{"compound": "gallium monosulfide (GaS)", "system": "free-standing 2D crystal, bilayer, 0° twist, S atop S", "method": "SCAN", "ionization energy [eV]": 6.30}
{"compound": "Fe2CoPt", "space_group": "No. 47", "method": "PBEsol", "cell parameter a [Å]": 2.641, "unit-cell parameter b [Å]": 3.519, "unit-cell parameter c [Å]": 5.239, "volumetric mass density [g cm⁻³]": 12.47, "average nearest-neighbour interatomic distance [Å]": 2.496, "average distance from Co to its 12 nearest neighbors [Å]": 2.552}
{"compound": "MnBi2Te4", "system": "free-standing 2D crystal, bilayer, 0° twist, Te atop Te", "method": "PBE+D3(BJ)", "maximum site-projected spin moment [μB]": 4.168, "interlayer binding energy Eb of the two sheets [J/m²]": 0.247}
{"compound": "K2TeCl6", "space_group": "Fm-3m", "method": "PW91", "directional harmonic mean hole mass ⟨1/mh*⟩⁻¹ [m_e]": 1.532}
{"compound": "Y2Te2Se", "system": "free-standing 2D crystal, bilayer, 0° twist, Te atop Te", "method": "LDA", "calculated bandgap energy [eV]": 0.60}
{"compound": "Bi2Se3", "system": "sheet, two layers, parallel, Se over Bi", "method": "PBE+D4", "electron affinity [eV]": 5.02}
{"compound": "CrFeCN", "space_group": "No. 156", "system": "(2,2) superlattice", "method": "BLYP", "net magnetization [μB/atom]": 0.77}
{"compound": "PtPdGe2", "space_group": "No. 31", "method": "LDA", "volume per atom [A^3/atom]": 15.8}